First-principles data

Crystal & System & Functional & Remark & Adsorption energy (negative if bound) [eV] \\
\hline
(benzene)(1,3-cyclohexadiene)ruthenium adsorbed on W(110), with half a layer of O in threefold hollows (2×1) & coverage 0.88 per nm², intact & rev-vdW-DF2 & not checked against measurements; partly dissociated, with a bond stretched by over 18%; at best metastable, as a reacted form is lower in r2SCAN+rVV10 & -0.61 \\